the gas-phase protolysis MoBr4 + HCOOH → Mo(HCOO)Br3 + HBr / ωB97X-D3(BJ) / Mo-Br distance (reacting bond in the first reactant): 2.36 Å / Mo-Br Mayer bond order (reacting bond in the first reactant): 1.17 / Hirshfeld charge on the Mo in the first reactant: 0.49 e / H-O distance (reacting bond in the second reactant): 0.97 Å / H-O Mayer bond order (reacting bond in the second reactant): 0.95